DFT results

Q: What does HSE06 give for tetragonal MoGa2Al in I4/mmm, tetragonal?
A: The lowest optical phonon at the zone centre (negative if imaginary) is 145.7 cm⁻¹.

Task: estimate the rSCAN result for TiAl2 in P6/mmm.
Answer: density of states within about 0.2 eV of the Fermi level 0.865 states/eV per atom and mean Fermi velocity 2.925 10⁵ m/s

Q: What does HSE06 give for tetragonal Ti2MoNi in P4/mmm, tetragonal?
A: The formation energy is -0.24 eV/atom.

Task: estimate the PBEsol result for tetragonal zirconium silicate in I4_1/amd, tetragonal.
Answer: lowest optical phonon at the zone centre (negative if imaginary) 127.3 cm⁻¹, mean lattice thermal conductivity at 300 K 20.96 W/(m K), lattice thermal conductivity across the c axis at 300 K 19.91 W/(m K), lattice thermal conductivity along the c axis at 300 K 23.06 W/(m K) and mean lattice thermal conductivity at 300 K with a single isotope of each element 21.33 W/(m K)
In experiments on it, the thermal conductivity is 0.05 W/(cm K) (zircon, ceramic), the thermal conductivity is 0.0401 W/(cm K) (zircon, single crystal, in the basal plane, 318.7 K, natural crystal with some impurity) and the thermal conductivity is 4.8 W/(m K) (zircon, along c, 298 K).